Computed values

Calculations on As on Si's site next to C on Si's site in 4H-SiC (P63mc) (4H polytype, charge +1, C1 symmetry) with RPBE at r²SCAN's lattice (remark: the defect has a further local mode, which wasn't calculated) yield an interatomic distance d_C–C from the defect C, averaged over 4 adjacent C atoms of 1.663 angstrom.